DFT results

## bare W(110), C atom (in CH3Ga; bonded to 3 H and Ga) of reacted GaMe3 (split into CH3Ga (on W) and 2 × CH3 (on W)), coverage 0.88 per nm²
PBEsol ΔSCF on r²SCAN+rVV10 geometries results
remark: not checked against measurements; other products may be lower
C 1s CLS (ref.: C bonded to 3 H and Ga in GaMe3 gas, WF of adsorbate-free surface added): -1.04 eV

## LaF3(0001) slab, reaction La* + F* + Hhfac(g) → La(hfac)* + HF(g) at a top La atom (originally bonded to 9 F), 1.33 nm^2 surface supercell
HSE06-D3(BJ)//r²SCAN+rVV10 results
remark: not checked against measurements
energy change on ligand uptake: -0.38 eV

## cubic LiAg2Ge (space group No. 225), DFT-r2SCAN optimised crystal structure
DFT (PBEsol) results
product of bulk resistivity and electron mean free path, ρ₀λ, for constant mean free path: 12.1 ×10⁻¹⁶ Ω m²

## gas-phase reaction MoF5(NEtMe) → MoF5 + NEtMe
ωB97M(2)//PBE0-D3(BJ) results
remark: not checked against measurements
bond-breaking enthalpy at 298 K: 218.0 kJ/mol

## scandium–yttrium neutral-atom pair in isolation, head-on impact, CM-frame energies, lowest electronic state obtained
scalar-relativistic Hartree-Fock results
remark: not checked against measurements
classical turning point at 3000 eV: 0.3883 Å

## atomic fluorine adsorbate on unpassivated TiN(100), coverage of 0.86 × 10¹⁴ cm⁻²
r²SCAN+rVV10 results
remark: this method missed its lab check
adsorbate binding energy E_b (more negative = stronger binding): -5.56 eV
binding energy relative to ½ F2 (negative = more stable than ½ F2): -4.69 eV

## bare, unpassivated amorphous InGaZnO4, surface Zn atom (bonded to 3 O, and to N of the adsorbate; 1.6 Å below the adsorbate-free surface's top heavy atom) beside intact adsorbed HNMe2, coverage 0.86 × 10¹⁴ cm⁻²
PBEsol ΔSCF on r²SCAN+rVV10 geometries results
remark: its lab check passed, but had no case like this; one small patch, and a learned potential made the glass; its calibration, in a metal, may not carry over
E_B(Zn 2p3/2) (adsorbate-free surface E_vac = 0, calibrated to one experimental line): 1027.21 eV

## CCHCHCHCHC* → CHCHCHC* + CHC* on Si-terminated Mo3Si(110)
r²SCAN+rVV10//rev-vdW-DF2 results
remark: not checked against measurements
reaction energy with each species adsorbed separately: 0.23 eV

## a-InGaZnO (In:Ga:Zn = 5:1:6), In atom (bonded to 6 O at 2.07 to 2.63 Å), pristine, quenched model 3
r2SCAN meta-GGA results
remark: such values missed their lab check, which had only other elements; a learned potential made the glass
¹¹⁵In quadrupolar coupling constant C_Q: -315 MHz
asymmetry parameter η of the electric field gradient tensor: 0.76

## monoclinic hafnium oxide, Si at the Hf position neighboring the N interstitial, charge -1, at a 4-fold site of O, C1 symmetry, local vibrational mode: the highest of 4, mainly a stretch of O-N
PBEsol at r²SCAN's lattice results
remark: its lab check passed, but had no case like this
wave number within the harmonic approximation: 974 1/cm

## monoclinic InAl7N8 (space group No. 8), Mo interstitial, alloy with an ordered atomic arrangement
HSE06 hybrid DFT results
remark: a lower state may be missing; this method missed its lab check on levels
zero-phonon transition energy for hole capture by the q = +1 defect: 2.67 eV
lattice relaxation energy for hole capture by the +1 charge state: 0.63 eV
average phonon energy for hole capture in charge state +1: 82 meV
Huang–Rhys factor S (lower bound, hole capture, q = +1): 7.7
crossing-point barrier for nonradiative multiphonon hole capture by the center in charge state +1: 1.65 eV
free-to-bound emission peak (radiative hole capture, initial q = +1): 2.04 eV

## Ta(CH3NCH2) adsorbed on the Si-terminated TaSi2(10-12) surface
rev-vdW-DF2 results
remark: this method missed its lab check
formation energy ΔE_f with respect to solid tantalum and gaseous CH4, NH3 and H2: 1.34 eV

## gaseous Cu(OtBu), name: (tert-butoxo)copper
binary-encounter-Bethe (BEB) theory on Hartree-Fock orbitals with an ωB97M-V threshold results
remark: not checked against measurements; Hartree-Fock's electronic state may differ from DFT's
70 eV total electron ionisation (EI) cross-section: 15.2 Å²
100 eV total electron ionisation (EI) cross-section: 15.4 Å²
200 eV total electron ionisation (EI) cross-section: 13.2 Å²
500 eV total electron ionisation (EI) cross-section: 8.45 Å²
1000 eV total electron ionisation (EI) cross-section: 5.33 Å²

## gas-phase dissociative electron attachment e⁻ + HNEt2 → NEt2⁻ + H, parent molecule: diethylamine
ωB97M-V//ωB97X-D3(BJ) results
remark: not checked against measurements
thermochemical threshold at 0 K: 3.27 eV

## amorphous Si3N4 with 4.3 NH2 and 4.3 NH per nm², MoO2Cl2 adsorbed on a full inhibitor layer of CF3COOH (bound by CF3COOH + NH2* → C2O2F3* + NH3; 3.4 per nm²), 1.16 nm² cell
transition-state theory on rev-vdW-DF2//r²SCAN+rVV10 results
remark: not checked against measurements; one patch of a glass that a learned potential made; the slab has a lower form; with estimated vibrations
lg(k_des/s⁻¹), molecular desorption, T = 250 °C: 12.7

## Re at the bcc Mo Σ5 (210)[001] symmetric tilt GB, one segregated atom for every 0.89 nm² of boundary
r2SCAN meta-GGA results
remark: not checked against measurements
segregation energy to the free surface, referenced to a substitutional solute in bulk Mo, most favourable site on either fracture surface (negative favours segregation): -0.11 eV

## the reaction O2* → 2 O* on Ru(0001) precovered with 2.9 tmm per nm², 1.02 nm² cell, tmm: trimethylenemethane
r²SCAN+rVV10//rev-vdW-DF2 results
remark: the same calculation in rev-vdW-DF2 missed its lab check on clean surfaces' barriers; an adsorbed state may be short-lived; no saddle, as the path falls straight to the products; the top lies below the separated reactants or products
energy of the highest point on the proposed path relative to the adsorbed reactant: -0.10 eV

## orthorhombic titanium disilicide (space group No. 70), Ta at the Si position, lattice parameters ordered a < b < c
RPBE results
remark: not checked against measurements
defect formation energy relative to the lowest-energy Ta site at the Ti-rich limit where a native defect becomes spontaneous: 0.53 eV
defect formation energy relative to the lowest-energy Ta site at the Si-rich limit where a native defect becomes spontaneous: 5.58 eV
formation energy relative to the most stable Ta site, at the midpoint of the chemical potential range: 3.05 eV

## a free-standing (-111) film of 6 cation layers cut from monoclinic (P21/c) Hf0.5Zr0.5O2, Hf and Zr in alternate planes, bare, doped with 2 N for O and 1 O vacancy per 44 Å² cell, dopants in the second cation layer
PBEsol on r²SCAN+rVV10 geometries results
remark: not checked against measurements; includes a move of the O vacancy to the surface
dissolution energy of N from NH3 with formation of H2O: 2.507 eV per N
ΔE_vac(doped) − ΔE_vac(undoped) with ΔE_vac taken as dopant-side face minus far face: -0.52 eV

## cubic rhodium (space group No. 225), substitutional Te impurity
LAK + defect scattering theory results
dilute-limit defect resistivity per at.%: 3.79 μΩ cm per at.%

## silicon, O interstitial neighboring the O interstitial, charge state 0
r2SCAN meta-GGA results
remark: such values missed their lab check; one k-point can split like atoms by about 0.3 eV; the frozen core may make Si's shifts 10 to 20% too large
initial-state Si 2p core-level shift ΔE_B with respect to the perfect crystal for the atom at 1.0 Å from the defect centre: 0.45 eV
initial-state Si 2p core-level shift ΔE_B with respect to the perfect crystal for the atom at 2.1 Å from the defect centre: 0.33 eV
initial-state Si 2p core-level binding energy shift relative to the pristine crystal, averaged over 2 atoms at 2.9 Å from the defect center (lower value of 2 inequivalent site types at that distance): -0.29 eV
initial-state chemical shift of the silicon 2p binding energy, referenced to the perfect lattice, for the atom with the higher value of 2 distinct kinds lying 2.9 Å from the centre of the defect: 0.36 eV
initial-state Si 2p core-level shift ΔE_B with respect to the perfect crystal for the atom at 3.3 Å from the defect centre: -0.08 eV
initial-state Si 2p core-level shift ΔE_B with respect to the perfect crystal for the atom at 3.7 Å from the defect centre: -0.24 eV

## HfMoSi (space group Pnma), r2SCAN structure, axes b < a < c
PBEsol + Boltzmann transport with a constant relaxation time results
remark: the same calculation in r2SCAN missed its lab check on Hall coefficients for a constant mean free path; a component's sign depends on the scattering that is assumed
initial slope dρ_H/dB of the ordinary Hall resistivity for B ∥ a at 295 K (negative if electron-like): -2.61 ×10⁻¹⁰ m³/C
weak-field ordinary Hall coefficient at 295 K with the magnetic field along the b axis: -6.53 ×10⁻¹⁰ m³/C
low-field ordinary R_H (295 K, H ∥ c): -0.109 ×10⁻¹⁰ m³/C
orientationally averaged weak-field ordinary Hall coefficient at 295 K: -3.08 ×10⁻¹⁰ m³/C

## cubic ruthenium aluminide (space group No. 221), Si at the Ru position, chemical potentials bounded by the elemental phases or spontaneous vacancy formation, competing compounds not considered
PBEsol on r²SCAN geometries results
remark: not checked against measurements
defect formation energy of dissolved Si, Ru-rich chemical potentials, bulk Si reference: 0.58 eV
defect formation energy of dissolved Si, Al-rich chemical potentials, bulk Si reference: -0.68 eV

## alpha-Zr5Si4
r²SCAN+rVV10//rev-vdW-DF2 results
heat of formation at 298 K from harmonic phonons: -0.981 eV/atom